{"formula": "short-circuited Mo(110)/Hf0.5Zr0.5O2(001)/Mo(110) capacitor with a polar Pca2_1 film", "case": "8 cation planes thick, ordered alloy, bcc Mo strained to fit the film, single domain, polarization counted from cubic fluorite, with Si in place of all the outermost cations at its top interface, polarized away from the top interface", "xc": "LDA on r2SCAN+rVV10 geometries", "remark": "not checked against measurements", "change in electron barrier height at the top interface relative to the stoichiometric interface [eV]": 0.12}
{"formula": "a shorted capacitor of polar (Pca21) Hf0.5Zr0.5O2 (111) between Ru(0001) electrodes", "case": "6 cation planes thick, ordered alloy, hcp Ru strained to fit the film, abrupt single-domain model, polarization counted from cubic fluorite, with Zn in place of all the outermost cations and 1 O removed for each outermost cation at its top interface, polarized away from the top interface", "xc": "RPBE on r2SCAN+rVV10 geometries", "remark": "not checked against measurements", "change in electron barrier height at the top interface relative to the stoichiometric interface [eV]": 1.06}
{"formula": "polar orthorhombic Hf0.5Zr0.5O2(111) thin film (space group Pca2_1) with platinum (111) top and bottom electrodes shorted together", "case": "6 cation planes thick, ordered alloy, fcc Pt strained to fit the film, abrupt single-domain model, polarization counted from cubic fluorite, with Nb in place of all the outermost cations and 1/2 O added for each outermost cation at its top interface, polarized toward the top interface", "xc": "r2SCAN+rVV10", "remark": "not checked against measurements; an electrode reconstructed; rough, as the potential in the film isn't linear; the film became distorted at an interface; an electrode reconstructed in the reference capacitor", "change in electron barrier height at the top interface relative to the stoichiometric interface [eV]": -0.45}
{"formula": "polar orthorhombic Hf0.5Zr0.5O2(111) thin film (space group Pca2_1) with rhodium (111) top and bottom electrodes shorted together", "case": "6 cation planes thick, ordered alloy, fcc Rh strained to fit the film, abrupt single-domain model, polarization counted from cubic fluorite, with 1/2 O removed and 1/2 F added for each outermost cation at its top interface, polarized away from the top interface", "xc": "RPBE on r2SCAN+rVV10 geometries", "remark": "not checked against measurements", "change in electron barrier height at the top interface relative to the stoichiometric interface [eV]": -0.29}
{"formula": "short-circuited IrO2(100)/Pca2_1-Hf0.5Zr0.5O2(001)/IrO2(100) heterostructure with each electrode terminated by its O plane", "case": "8 cation planes thick, ordered alloy, rutile IrO2 strained to fit the film, abrupt single-domain model, polarization counted from cubic fluorite, with 1/2 O added for each outermost cation at its top interface, polarized toward the top interface, reached by spontaneous reversal from the opposite polarity", "xc": "TASK on r2SCAN+rVV10 geometries", "remark": "not checked against measurements; the reference film became distorted at an interface", "shift of the top interface's electron barrier from the stoichiometric interface's (with the stoichiometric capacitor polarized the opposite way) [eV]": -0.98}
{"formula": "a shorted capacitor of polar (Pca21) Hf0.5Zr0.5O2 (001) between RuAl(110) electrodes", "case": "8 cation planes thick, ordered alloy, CsCl-type RuAl strained to fit the film, abrupt single-domain model, polarization counted from cubic fluorite, with 1/2 N added for each outermost cation at its top interface, polarized toward the top interface", "xc": "LDA on r2SCAN+rVV10 geometries", "remark": "not checked against measurements", "change in electron barrier height at the top interface relative to the stoichiometric interface [eV]": -0.24}
{"formula": "short-circuited Ru(0001)/HfO2(111)/Ru(0001) capacitor with a polar Pca2_1 film", "case": "6 cation planes thick, hcp Ru strained to fit the film, abrupt single-domain model, polarization counted from cubic fluorite, with 1 O removed for each outermost cation at its top interface, polarized toward the top interface", "xc": "RPBE on r2SCAN+rVV10 geometries", "remark": "not checked against measurements", "change in electron barrier height at the top interface relative to the stoichiometric interface [eV]": -0.65}
{"formula": "short-circuited TaN(111)/Pca2_1-Hf0.5Zr0.5O2(001)/TaN(111) heterostructure with each electrode terminated by its Ta plane", "case": "8 cation planes thick, ordered alloy, rock-salt TaN strained to fit the film, abrupt single-domain model, polarization counted from cubic fluorite, with 1 O removed for each outermost cation at its top interface, polarized toward the top interface", "xc": "r2SCAN+rVV10", "remark": "not checked against measurements; an electrode reconstructed; an electrode reconstructed in the reference capacitor", "change in electron barrier height at the top interface relative to the stoichiometric interface [eV]": -1.35}
{"formula": "a shorted capacitor of polar (Pca21) Hf0.5Zr0.5O2 (001) between W(110) electrodes", "case": "8 cation planes thick, ordered alloy, bcc W strained to fit the film, abrupt single-domain model, polarization counted from cubic fluorite, with Hf in place of all the outermost cations at its top interface, polarized toward the top interface", "xc": "TASK on r2SCAN+rVV10 geometries", "remark": "not checked against measurements", "change in electron barrier height at the top interface relative to the stoichiometric interface [eV]": -0.05}
{"formula": "short-circuited W(110)/ZrO2(001)/W(110) capacitor with a polar Pca2_1 film", "case": "8 cation planes thick, bcc W strained to fit the film, abrupt single-domain model, polarization counted from cubic fluorite, with 1 O removed for each outermost cation at its top interface, polarized toward the top interface", "xc": "TASK on r2SCAN+rVV10 geometries", "remark": "not checked against measurements", "change in electron barrier height at the top interface relative to the stoichiometric interface [eV]": -1.67}
{"formula": "metal-ferroelectric-metal stack of (001)-oriented P4mm BaTiO3 and Pt(001) electrodes at zero bias", "case": "BaO-terminated film, 17 cation planes, fcc Pt electrodes clamped to the film lattice, abrupt monodomain model, top interface with a full layer of Pb on the outermost cation sites, polarization pointing into the bottom interface", "xc": "RPBE on r2SCAN+rVV10 geometries", "remark": "not checked against measurements", "change in electron barrier height at the top interface relative to the stoichiometric interface [eV]": 0.21}
{"formula": "a shorted capacitor of polar (Pca21) ZrO2 (001) between Mo(110) electrodes", "case": "8 cation planes thick, bcc Mo strained to fit the film, abrupt single-domain model, polarization counted from cubic fluorite, with 1/2 O added and 1/2 H added for each outermost cation at its top interface, polarized away from the top interface", "xc": "r2SCAN+rVV10", "remark": "not checked against measurements", "change in electron barrier height at the top interface relative to the stoichiometric interface [eV]": -0.17}
{"formula": "a shorted capacitor of polar (Pca21) HfO2 (001) between W(110) electrodes", "case": "8 cation planes thick, bcc W strained to fit the film, abrupt single-domain model, polarization counted from cubic fluorite, with 1/2 H added for each outermost cation at its top interface, polarized away from the top interface", "xc": "RPBE on r2SCAN+rVV10 geometries", "remark": "not checked against measurements", "change in electron barrier height at the top interface relative to the stoichiometric interface [eV]": 0.14}
{"formula": "w-Al0.67Sc0.33N(0001) capacitor (Mo(110) electrodes, shorted, V = 0)", "case": "8 cation planes thick, ordered alloy with zigzag chains of the rarer cation, bcc Mo strained to fit the film, abrupt single-domain model, with 1/3 N removed for each outermost cation at its top interface, polarized toward the top interface", "xc": "LDA on r2SCAN+rVV10 geometries", "remark": "not checked against measurements", "change in electron barrier height at the top interface relative to the stoichiometric interface [eV]": -0.37}
{"formula": "a shorted capacitor of polar (Pca21) HfO2 (001) between Mo(110) electrodes", "case": "8 cation planes thick, bcc Mo strained to fit the film, abrupt single-domain model, polarization counted from cubic fluorite, with 1/2 O added for each outermost cation at its top interface, polarized away from the top interface", "xc": "PBEsol on r2SCAN+rVV10 geometries", "remark": "not checked against measurements", "change in electron barrier height at the top interface relative to the stoichiometric interface [eV]": -0.15}
{"formula": "w-Al0.67Sc0.33N(0001) capacitor (Pt(111) electrodes, shorted, V = 0)", "case": "8 cation planes thick, ordered alloy with zigzag chains of the rarer cation, fcc Pt strained to fit the film, single domain, with 1/3 F added for each outermost cation at its top interface, polarized toward the top interface", "xc": "TASK on r2SCAN+rVV10 geometries", "remark": "not checked against measurements", "change in electron barrier height at the top interface relative to the stoichiometric interface [eV]": -1.42}
{"formula": "short-circuited Ru(0001)/ZrO2(111)/Ru(0001) capacitor with a polar Pca2_1 film", "case": "6 cation planes thick, hcp Ru strained to fit the film, abrupt single-domain model, polarization counted from cubic fluorite, with 1/2 O added and 1/2 H added for each outermost cation at its top interface, polarized toward the top interface", "xc": "PBEsol on r2SCAN+rVV10 geometries", "remark": "not checked against measurements", "change in electron barrier height at the top interface relative to the stoichiometric interface [eV]": 0.41}
{"formula": "a shorted capacitor of wurtzite AlN (0001) between Ru(0001) electrodes", "case": "8 cation planes thick, hcp Ru strained to fit the film, abrupt single-domain model, with 1 N added for each outermost cation at its top interface, polarized away from the top interface", "xc": "TASK on r2SCAN+rVV10 geometries", "remark": "not checked against measurements; sensitive to the k-mesh in the reference capacitor", "change in electron barrier height at the top interface relative to the stoichiometric interface [eV]": 0.32}